Calculated properties

formula  system  theory  remark  energy of the parent bulk crystal relative to the bulk monoclinic (P21/c) phase [meV per cation]
freestanding (010)-oriented antipolar Pbca Hf0.5Zr0.5O2 thin film with a thickness of 2 cation layers  Miller indices referred to a 10.0 × 5.2 × 5.1 Å cell, alternating Hf and Zr planes, clean surface  r²SCAN on r²SCAN+rVV10 geometries  not checked against measurements  40.9